Computed values

crystal	symmetry	system	method	remark	result	measured
AlB2-type vanadium diboride	-	v<sub>B</sub><sup>×</sup>, 24-atom supercell, B-rich conditions	r2SCAN	-	formation enthalpy 0.9 eV	-
BiSbSeTe<sub>2</sub>	P1, no. 1	Bi<sub>Se</sub><sup>×</sup> (3-fold site), 30-atom supercell, referenced to the pure elements	SevenNet-l3i5+D3(BJ) (machine-learned potential)	-	formation enthalpy 0.8 eV	-
Rb2CdI4	I4/mmm	-	PET-MAD-S 1.6 (machine-learned potential)	-	C44 0.83 GPa; maximum zone-centre phonon frequency ω<sub>max</sub> of the modelled cell 115.8 cm⁻¹; isotropic Poisson ratio (VRH) 0.364	-
MoSi2-type Au2Al	I4/mmm	(001) surface, 13.1 Å film	LDA	doubtful: it includes the strain energy of another functional's geometry	E<sub>surf</sub> 1.7 J/m2	-
(100) B11 ZrAg surface	P4/nmm, no. 129	3.4 Å thick film	PBEsol	-	average nearest-neighbor distance ⟨d<sub>NN</sub>⟩ 2.807 Å; film thickness (nucleus to nucleus) 1.805 Å; shortest interatomic distance 2.779 Å	-
Cu8O3S	P-42m	neutral Cu vacancy (next to 2 O), 24-atom cell, from the pure elements	PBE	doubtful: it includes the strain energy of another functional's geometry	formation enthalpy 0.3 eV	-
2H-MoTe2	P63/mmc	sheet, 1 layer	r2SCAN+rVV10	-	ionization energy 5.1 eV	MoTe2 (P63/mmc): ionisation energy = 4.9 eV ((0001) face, photoemission)
ordered Ga<sub>0.75</sub>Al<sub>0.25</sub>N	C2/m, no. 12	-	HSE06	-	computed band gap 2.3 eV	Ga0.75Al0.25N (alloy): optical gap = 4.2 eV (film, nanostructure, 10 K, approximate absorption edge, waveguide layer in GaN quantum dot heterostructure, photoluminescence excitation)
Si3Ge3N8	R3	neutral Ge vacancy, 28-atom cell, from the pure elements	PBE+D3	doubtful: it includes the strain energy of another functional's geometry	formation enthalpy 7.8 eV	-
ordered AlSe<sub>0.5</sub>S<sub>0.5</sub>	P-6m2, no. 187	P<sub>Se</sub>, -2.25% (0001) epitaxial strain, dopant fraction 1/8	PBE+D3(BJ)	doubtful: the moment doesn't fit the electron count, so bands are partly filled on this k-mesh	total magnetization of the cell 0.556 μB; maximum local spin moment 0.058 μB	-
ordered AlSe<sub>0.25</sub>S<sub>0.75</sub>	P3m1, no. 156	V<sub>S</sub><sup>×</sup> (site 2 of 3), cell size N<sub>atoms</sub> = 32	PBE+D3(BJ)	-	computed largest spacing between adjacent energy levels near the Fermi level 0.872 eV; computed gap between the highest occupied and lowest unoccupied levels 0.872 eV	-
PdNiGe<sub>2</sub>	Pmm2, no. 25	-	LDA	-	density of electronic states g(E) within roughly 0.2 eV on either side of the Fermi level 0.298 states/eV per atom; average v<sub>F</sub> 6.136 10⁵ m/s	-